First-principles data

According to PBEsol, CaZn<sub>3</sub>O<sub>4</sub> [R3m] (-3.6% uniaxial strain along [11-20], other dimensions held) has a mean distance to the nearest neighbour of 1.980 Å, a shortest distance from Ca to its first shell of neighbours of 2.145 Å and a longest distance from Ca to its first shell of neighbours of 2.384 Å.
At the PBE level, PbSi<sub>3</sub>C [C2/m] (on the lattice of SnSi3C) shows a mean distance to the nearest neighbour of 2.096 Å and a mean distance from the Pb site to its 4 nearest neighbours of 2.918 Å.
At the PBEsol level, Zn<sub>4</sub>GeS<sub>6</sub> [Cc] (on the lattice of Zn4SiS6) shows a mean distance to the nearest neighbour of 2.265 Å and a mean distance from the Ge site to its 4 nearest neighbours of 2.162 Å.
According to PBEsol, a 2D form of ZrPtS<sub>2</sub>Se<sub>2</sub> has a mean distance to the nearest neighbour of 2.466 Å, a height between the outermost atoms of 3.170 Å, a lattice constant a of 3.642 Å, a lattice constant b of 6.002 Å and a mean distance from the Pt site to its 6 nearest neighbours of 2.478 Å.
According to PBEsol, TiNbO<sub>4</sub> [P2<sub>1</sub>] (on the lattice of YNbO4) has a mean distance to the nearest neighbour of 1.947 Å and a mean distance from the Ti site to its 7 nearest neighbours of 2.233 Å.
According to PBEsol, ordered Sc<sub>0.75</sub>Al<sub>0.25</sub>N [C2/m] (-2.4% biaxial strain in the (001) plane, other dimensions held) has a mean distance to the nearest neighbour of 2.113 Å, a shortest distance from Sc to its first shell of neighbours of 2.142 Å and a longest distance from Sc to its first shell of neighbours of 2.229 Å.
According to PBE, SbNi<sub>2</sub>AlO<sub>6</sub> [R3] (+2% biaxial strain in the (0001) plane, other dimensions held) has a mean distance to the nearest neighbour of 1.996 Å, a shortest distance from O to its first shell of neighbours of 1.926 Å and a longest distance from O to its first shell of neighbours of 2.133 Å.
According to r2SCAN, Si<sub>6</sub>Ge<sub>5</sub>C [Cm] (+5.4% shear strain between [001] and [010]) has a mean distance to the nearest neighbour of 2.182 Å, a shortest distance from Si to its first shell of neighbours of 1.949 Å and a longest distance from Si to its first shell of neighbours of 2.370 Å.